Computed values

- monoclinic IGZO [P2/m, #10], N-Sn pair (N_O–Sn_In), Ga and Zn ordered in rows, charge 0, on the O site with 1 Ga at 1.94 Å and 3 In at 2.21 to 2.23 Å and the In site with 6 O at 2.17 to 2.23 Å, atom: Ga with 4 O at 1.90 to 2.25 Å and 1 N at 1.92 Å, 1.9 Å from the defect: PBEsol ΔSCF on r²SCAN geometries (remark: such values missed their lab check, which had only other elements) EB(Ga 2p) − EB(Ga 2p, perfect crystal) -0.28 eV
- beta-gallium(III) oxide [C2/m, #12], H-O pair (H_i–O_i), charge -1, atom: Ga with 5 O at 1.88 to 1.94 Å, 1.9 Å from the defect: r²SCAN ΔSCF (remark: such values missed their lab check, which had only other elements) Ga 2p core-level shift relative to the same site in the perfect crystal -0.82 eV, Ga 2p core-level binding energy shift relative to the average over Ga sites in the perfect crystal -0.78 eV, initial-state contribution to the Ga 2p core-level shift relative to the same site in the perfect crystal -0.86 eV, final-state term of the Ga 2p CLS (referenced to the equivalent site in the defect-free bulk) 0.04 eV
- amorphous In-Ga-Zn oxide (In:Ga:Zn = 1:3:2), Ga atom (with a share of the trapped electrons; neighbours O at 1.84, 1.85 and 1.87 Å; nearest metal In at 2.70 Å; 1.59 Å from the defect) at an O vacancy (charge 0; the missing O was bonded to 2 In and 1 Ga; nearest metals Ga at 1.6 Å, In at 1.7 Å, In at 2.2 Å, Zn at 2.7 Å and Ga at 2.7 Å): r²SCAN ΔSCF (remark: not checked against measurements; a learned potential made the glass) Ga 2p chemical shift in binding energy, referenced to the average of all Ga sites in the defect-free film -0.58 eV